DFT results

Within DFT (PBEsol), the band of the symmetric Si-C stretch of CH3 bonded to Si (one mode per cell) at the reacting site after the step O-H* + SiMe3Cl → O-SiMe3* + HCl on hydroxylated monoclinic HfO2(-111), with 2.3 terminal OH and 2.3 bridging OH per nm² (1.3 nm² cell) (remark: not checked against measurements; the product may have lower forms; rough, from few k-points) is found to have an IIR per cell (in-plane, x + y) of 3.0 km/mol.
The band of the bend of OH bonded to Si (one mode per cell) at the reacting site after the step O-H* + RuCp2 → O-Ru(C5H5)* + CpH on SiO2(101) (α-cristobalite, 4.9 single silanols/nm²) (simulation cell of 1.6 nm²) was studied in r2SCAN+rVV10 (remark: such values missed their lab check in r2SCAN+rVV10; the product may have lower forms), where its wave number (harmonic) equals 1046 1/cm.
An In atom (bonded to 6 O; to 5 O without the defect; 3.83 Å from the defect) at interstitial H (charge -1; as H on metal; nearest metals Ga at 1.7 Å, Zn at 1.8 Å, Zn at 2.1 Å, Zn at 3.3 Å and Ga at 3.7 Å) in amorphous InGaZnO4 of low density (5.53 g/cm³) was studied in r2SCAN meta-GGA (remark: such values missed their lab check, which had only other elements; a learned potential made the glass; usually not the lowest form at this charge; includes a lasting rearrangement of the glass; the sign means little, as η is near 1), where its ¹¹⁵In nuclear quadrupole coupling constant (C_Q) equals -241 MHz and its electric-field-gradient (EFG) asymmetry η equals 0.90.
The etch step (*Si)2(*SiF)SiF + HF(g) → (*Si)(*SiF)SiF2 + *SiH (HF breaking the Si-Si back bond; biaxially strained by +2%) on (100) silicon with a 2×1 dimer reconstruction and every dimer atom singly F-terminated (in-plane cell area of 1.23 nm²) was studied in r2SCAN+rVV10, where its difference in outward supercell dipole between the transition state and the starting surface (TS minus surface) equals 0.05 e Å, its Hirshfeld charge on the reacting F atom at the transition state equals -0.06 e, its Hirshfeld charge on the reacting H atom at the transition state equals 0.11 e and its Δμz per cell (surface with adsorbed products − initial surface, z pointing out of the surface) equals -0.04 e Å.
Within r2SCAN+rVV10, a shorted SrNbO3(001)/KNbO3(001)/SrNbO3(001) MFM stack (tetragonal P4mm ferroelectric, NbO2 electrode termination) (17 cation planes thick, ending in KO, cubic perovskite SrNbO3 strained to fit the film, abrupt single-domain model, polarity named as it started) (remark: not checked against measurements; the film lost most of its polarization as it relaxed; sensitive to the k-mesh; carriers spilled into the film in r2SCAN+rVV10, so barriers and fields reflect a pinned band edge, not the interface; rough, as the potential in the film isn't linear) is found to have a displacement field D in the middle of the film of 8.5 μC cm⁻².
Within r2SCAN molecular dynamics, one impact of a neutral 15 eV Ar atom on bare Ru(0001) slab (arriving at 90° to the surface plane, directed at a point 0.1 Å from the highest ruthenium atom, line of approach 0.10 Å from top Ru and 1.48 Å from Ru 2.0 Å down from the top, target at 0 K, depths beneath the host's outermost atom, negative toward the vacuum) (remark: one trajectory, not a mean) is found to have a change in potential energy ΔU at t = 68.9 fs of 5.56 eV, a change in potential energy ΔU at t = 82.5 fs of 5.90 eV and a change in potential energy ΔU at t = 125.5 fs of 7.01 eV.
Zn(iPr-amd)(C2H5) adsorbed on Co(0001) (iPr-amd: N,N'-diisopropylacetamidinate) was studied in rev-vdW-DF2, where its nearest surface Co distance from adsorbate Zn equals 2.54 Å, its nearest surface Co distance from adsorbate N equals 2.03 Å, its Zn–C bond distance in the adsorbate equals 2.01 Å, its d_max(C-C) within the adsorbate equals 1.53 Å, its longest C-N bond length in the adsorbate equals 1.51 Å and its Zn–N bond distance in the adsorbate equals 2.10 Å.
Within RPBE//r2SCAN+rVV10, the reaction SiH2Cl2(g) → SiHCl2* + H* (dissociative adsorption) at neighbouring atoms of two dimers in one row (bare Ge and bare Ge) on clean Ge(001) 2×1 (surface supercell of 2.56 nm²) (remark: not checked against measurements) is found to have an E_ads before reaction (negative = bound) of 0.39 eV and an energy of the product relative to the separated reactants of -0.55 eV.
Within HSE06 hybrid DFT, a Ga vacancy near the interface of pseudomorphic Al0.5Ga0.5N on GaN(0001) (6.0 Å into the Al0.5Ga0.5N from interface 2, the N face, (000-1), of GaN against Al0.5Ga0.5N, at a site bonded to 4 N) (remark: one site in one model) is found to have a net spin magnetic moment in charge state -3 of 0.00 Bohr magnetons and a shortest N-N distance across the vacancy in charge state -3 of 3.54 Å.